Calculations on the (010) facet of InAu$_2$SnBi in C2/m, No. 12 (film thickness 6.7 Å) with GGA-PBEsol yield a surface energy of 0.65 J/m². With DFT-LDA, we obtain for the (111) facet of selenium (Se) in Pm$\bar{3}$m, No. 221 (film thickness 16.1 Å) a surface energy of 0.67 J/m². Experimentally, Se (P3121) has a mean surface energy of 0.291 J/m² (sessile drop). With SevenNet-l3i5 (machine-learned potential), we obtain for the (110) surface of FePd2Zn in P4/mmm (7.8 Å film) a surface energy of 1.42 J/m². Calculations on the (11$\bar{2}$0) facet of ordered Hg$_{0.5}$Zn$_{0.5}$O in R$\bar{3}$m, No. 166 (film thickness 8.0 Å) with r2SCAN+D4 yield a surface energy of 0.68 J/m². Calculations on the (11$\bar{2}$0) facet of HgZn$_4$SeTe$_4$ in R3m, No. 160 (film thickness 8.6 Å) with HSE yield a surface energy of 0.19 J/m². With GGA-PBEsol, we obtain for the (110) facet of Mg$_4$ZrZn$_5$ in P4/mmm, No. 123 (film thickness 9.1 Å) a surface energy of 1.01 J/m². With HSE, we obtain for the (11-20) surface of Cd3HgS2Se2 in R3m (6.3 Å film) a surface energy of 0.33 J/m². Calculations on the (100) surface of Co2Pt in C2/m (11.6 Å film) with r²SCAN yield a surface energy of 2.22 J/m². Calculations on the (100) facet of HfNi$_2$Si$_2$ in P4/nmm, No. 129 (film thickness 3.7 Å) with HISS (remark: doubtful: it includes the strain energy of another functional's geometry) yield a surface energy of 2.12 J/m². Calculations on the (10-11) surface of Ir2Pd3 in R-3m (7.1 Å film) with SevenNet-l3i5 (machine-learned potential) yield a surface energy of 1.42 J/m². With GGA-PBEsol, we obtain for the (100) facet of TiNbMo$_4$ in Cmmm, No. 65 (film thickness 8.9 Å) a surface energy of 2.86 J/m². Calculations on the (100) facet of Cd$_4$FeOSe$_4$ in I$\bar{4}$, No. 82 (film thickness 4.5 Å) with GGA-PBEsol yield a surface energy of 0.54 J/m².